Computed values

compound & symmetry & case & functional & remark & result \\
\hline
SbVC$_2$ & - & atomically thin sheet, -1.2% biaxial strain in its plane & PET-MAD-S 1.6 (machine-learned potential) & - & lowest optical phonon at the zone centre (negative if imaginary) 96.81 cm⁻¹ \\
W2Se3S & - & sheet & Stillinger-Weber (force field) & - & mean in-plane Young's modulus of the sheet 123.7 N/m \\
orthorhombic NaCuH$_2$S$_2$ & Pccm & - & WC & doubtful: it relaxed to a cell whose proportions differ from the given one's by over 8% & calculated band gap 1.81 eV \\
cubic MgCr$_4$O$_8$ & F$\bar{4}$3m & - & GGA-PBE & - & lattice constant a 8.338 Å; density 4.128 g/cm³; mean distance to the nearest neighbour 1.949 Å; shortest distance from O to its first shell of neighbours 1.930 Å; longest distance from O to its first shell of neighbours 2.005 Å \\
monoclinic Sr$_5$Cr$_5$Si$_6$ & Cm & on the lattice of Sr5Mo5Si6 & r²SCAN & doubtful & density of states within about 0.4 eV of the Fermi level 0.398 states/eV per atom; spin polarisation near the Fermi level 5.53 %; largest spin moment on one atom 2.708 μB \\
KSn2Cl5 & I4/mcm & at 2 GPa & r²SCAN & doubtful & mean electron mass 0.46 electron masses \\
Cu2FeGeS4 & Fmm2 & +3% shear strain between [010] and [001] & GGA-PBE & - & net moment 0.00 μB per atom \\
hexagonal Ga$_2$AlN$_3$ & P6$_3$mc & - & GGA-PBEsol & - & energy of formation -0.92 eV per atom \\